First-principles data

Crystal	Symmetry	Case	Functional	Result	measured
hexagonal CaCdPb (10-10) surface	P-62m	d_slab = 6.7 Å	PET-OMAD-S (machine-learned potential)	surface energy σ 0.77 J/m²	-
Ti2Te2P	R-3m	sheet, 3 layers	rev-vdW-DF2	cleavage energy Ecl 0.39 J/m²	-
monoclinic ScIn2Al2GaN6	Cm	-	PBE	volumetric mass density 5.071 g/cm³; average nearest-neighbor distance 1.985 Å; cell length a 12.26 Å; lattice parameter b 3.343 Å; c-axis length 7.957 Å; lattice angle β of the conventional cell 104.5 deg	-
trigonal LaYO3 (11-20) surface	P-3m1	d_slab = 3.8 Å	HSE06@PBE	calculated electronic band gap 4.26 eV	-
tetragonal SnO	-	sheet, 4 layers thick	r²SCAN+D3(BJ)	calculated min. direct gap 2.042 eV	bulk SnO (P4/nmm): smallest direct gap 2.5 eV
cubic NiMg	Pm-3m	Ag substitutional on Ni, 1/16 substitution	PBEsol	substitution energy E_sub 0.01 eV	-
tetragonal Pb3S2Se (110) surface	I4/mmm	d_slab = 9.0 Å	PBEsol	calculated min. direct gap 0.795 eV	-
CaC2-type BaO2 (001) surface	-	d_slab = 10.1 Å	r2SCAN	average nearest-neighbor distance 1.887 Å; extent of the slab's atomic coordinates along the surface normal 8.357 Å; min. internuclear distance 1.490 Å	-